| compound | symmetry | case | method | result |
|---|---|---|---|---|
| rhombohedral ordered In0.5Al0.5As0.5Sb0.5 | #160 | - | GGA-PBE | lowest optical phonon at the zone centre (negative if imaginary) 45.80 cm⁻¹ |
| orthorhombic Sc3BN4 | #36 | - | r²SCAN | lowest optical phonon at the zone centre (negative if imaginary) -377.0 cm⁻¹; mean electronic relative permittivity 7.137; long-wavelength refractive index (mean over directions) 2.671 |
| KLiAu2S2 | Amm2 | -0.8% biaxial strain in the (001) plane | r²SCAN+D3(BJ)-ATM | lowest optical phonon at the zone centre (negative if imaginary) -142.4 cm⁻¹ |
| ScInN2 | R-3m | at 6 GPa | r²SCAN | lowest optical phonon at the zone centre (negative if imaginary) 149.7 cm⁻¹; mean electronic relative permittivity 7.975; long-wavelength refractive index (mean over directions) 2.824; birefringence (extraordinary less ordinary index) -0.080 |
| tetragonal AlGa2NAs2 | #119 | - | PBE+D4 | lowest optical phonon at the zone centre (negative if imaginary) 73.68 cm⁻¹ |
| monoclinic LiAsSe2 | #12 | starting from the C2/m structure | GGA-PBEsol | lowest optical phonon at the zone centre (negative if imaginary) 67.83 cm⁻¹ |
| hexagonal ordered AlSe0.5S0.5 | #187 | - | MACE-MPA-0+D3(BJ) (machine-learned potential) | lowest optical phonon at the zone centre (negative if imaginary) 32.34 cm⁻¹ |
| trigonal ordered HgS0.5Se0.5 | #156 | - | r²SCAN | lowest optical phonon at the zone centre (negative if imaginary) 19.09 cm⁻¹ |